First-principles data

AgOY in P4/nmm; SevenNet-l3i5 (machine-learned potential); elastic tensor component C44: 11.72 GPa; Poisson's ratio (Voigt–Reuss–Hill average): 0.399; polycrystalline P-wave velocity: 4.174 km s⁻¹; isotropic aggregate VS: 1.710 km s⁻¹; Debye temperature (elastic): 214.9 K
RuTi₂Zr in P4mm; PET-OMAD-S (machine-learned potential); elastic tensor component C44: 55.33 GPa; Poisson's ratio (Voigt–Reuss–Hill average): 0.320; polycrystalline P-wave velocity: 5.239 km s⁻¹; isotropic aggregate VS: 2.697 km s⁻¹; Debye temperature (elastic): 351.8 K
CuIrTi₄ in P4/mmm; PET-OMat-S (machine-learned potential); elastic tensor component C44: 98.09 GPa; Poisson's ratio (Voigt–Reuss–Hill average): 0.293; polycrystalline P-wave velocity: 5.406 km s⁻¹; isotropic aggregate VS: 2.927 km s⁻¹; Debye temperature (elastic): 389.8 K
Y2CuAl in Fm-3m; LDA; elastic tensor component C44: 44.31 GPa; Poisson's ratio (Voigt–Reuss–Hill average): 0.317; polycrystalline P-wave velocity: 4.725 km s⁻¹; isotropic aggregate VS: 2.448 km s⁻¹; Debye temperature (elastic): 295.0 K
CuMgSrZn in R3m; MACE-MPA-0 (machine-learned potential); elastic tensor component C44: 13.35 GPa; Poisson's ratio (Voigt–Reuss–Hill average): 0.285; polycrystalline P-wave velocity: 3.571 km s⁻¹; isotropic aggregate VS: 1.957 km s⁻¹; Debye temperature (elastic): 222.2 K
Cd4HgTe5 in R3m; Stillinger-Weber (force field); elastic tensor component C44: 16.98 GPa; Poisson's ratio (Voigt–Reuss–Hill average): 0.308; polycrystalline P-wave velocity: 3.273 km s⁻¹; isotropic aggregate VS: 1.724 km s⁻¹; Debye temperature (elastic): 177.2 K
Al₄In₂P₃Sb₃ in P3m1; PET-OMAD-S (machine-learned potential); elastic tensor component C44: 24.40 GPa; Poisson's ratio (Voigt–Reuss–Hill average): 0.292; empirically predicted hardness HV: 4.264 GPa; polycrystalline P-wave velocity: 4.787 km s⁻¹; isotropic aggregate VS: 2.593 km s⁻¹; Debye temperature (elastic): 290.0 K
CsI₆In₂Y in R3; PET-OMat-S (machine-learned potential); elastic tensor component C44: 3.73 GPa; largest normal-mode wavenumber at the simulation cell's Brillouin-zone center: 144.3 cm-1; Poisson's ratio (Voigt–Reuss–Hill average): 0.395